the reaction CHCHCCHO* → CHCHCCO* + H* on Rh(100) / r²SCAN+rVV10//rev-vdW-DF2 (remark: the same calculation in rev-vdW-DF2 missed its lab check) / forward activation barrier from the adsorbed reactant 0.89 eV
detachment of CH<sub>2</sub>CHCHCH<sub>2</sub> from surface-bound Ir(CH<sub>2</sub>CHCHCH<sub>2</sub>), with both CH<sub>2</sub>CHCHCH<sub>2</sub> and Ir staying adsorbed, on Ir(100) / RPBE//rev-vdW-DF2 / forward activation barrier from the adsorbed reactant 1.19 eV
the reaction MoH2Cp2* → MoH2(Cp)* + (Cp)* on Mo(321) precovered with 6.6 CO per nm², 1.67 nm² cell / r²SCAN+rVV10//rev-vdW-DF2 (remark: the same calculation in rev-vdW-DF2 missed its lab check on clean surfaces' barriers; an adsorbate's ring lies on the surface, and has nearly left its metal; the barrier may be too high, as the path starts above the reactants' lowest state) / forward activation barrier from the adsorbed reactant 0.45 eV